Calculated properties

According to B3LYP, CaTiO3 (calcium titanate) (space group R3m) has a calculated band gap of 4.1 eV. As measured, CaTiO3 (Pnma) has a band gap of 3.5 eV (powder).
According to GGA-PBEsol, FePt3Ni2 (space group P2/m) (-0.8% biaxial strain in the (001) plane) has a lattice constant a of 7.670 Å, a lattice constant b of 2.657 Å, a lattice constant c of 8.093 Å, a density of 16.27 g/cm³, a mean distance to the nearest neighbour of 2.598 Å and a shortest distance from Pt to its first shell of neighbours of 2.583 Å.
According to PBE+D3(BJ), TaSnS2Se2 (space group C2/m) (on the lattice of TaPtS2Se2) has a density of states within about 0.2 eV of the Fermi level of 0.337 states/eV per atom.
According to r²SCAN, ordered Sc0.6In0.4N (space group I4/mmm) (+1.5% isotropic strain within the (110) plane) has a calculated smallest direct gap of 0.738 eV.
According to optB88-vdW, HfTiZr2O8 (space group P-42m) (-1% uniaxial strain along [001]) has an energy relative to the unstrained cell of 1.142 meV/atom and a uniaxial stress, positive in tension of -3.189 GPa.
According to Stillinger-Weber (force field), a nanosheet of MoSe2 (molybdenum diselenide) (+1.5% equibiaxial in-plane strain) (remark: without LO-TO splitting) has a highest zone-center phonon of 404 cm⁻¹.
At the GGA-PBEsol level, ZrTa3C4 (space group C2/m) (-0.5% isotropic strain within the (001) plane) shows a density of states within about 0.4 eV of the Fermi level of 0.286 states/eV per atom, an energy relative to the unstrained cell of 1.322 meV/atom and a mean in-plane stress, positive in tension of -3.641 GPa.
At the optB88-vdW level, Sn2SSe3 (space group P-6m2) (remark: doubtful: it includes the strain energy of another functional's geometry) shows a formation energy of -0.1 eV per atom.